First-principles data

HSE06 run on Lu₄ZrTi₃O₁₄ in R3̄m finished: energy at which optical absorption first reaches 10 per micrometre = 4.722 eV, reflectance at 589 nm = 14.11 %, real part of the complex refractive index at 589 nm = 2.203, extinction coefficient κ (λ = 589 nm) = 0.000, real part of the complex refractive index at 193 nm = 2.132, extinction coefficient κ (λ = 193 nm) = 0.822